Calculated properties

With DFT-r2SCAN, we obtain for amorphous BN (sp²-bonded) containing one interstitial Sr atom (charge 0, mean over cells' lowest sites) (remark: this method missed its lab check; the glass is a bond-switching model; charge or spin leaves the guest in some cells) a NN distance around Sr of 2.60 angstrom.